Task: estimate the GLLB-SC result for rock-salt lithium bromide (geometry optimized with r2SCAN).
Answer: computed band gap 8.4 eV
As measured, it has a band gap of 7.95 eV (NaCl structure).